First-principles data

GGA-PBEsol gives HfNbTi2O8 (space group P-4m2) a largest spin moment on one atom of 0.231 μB.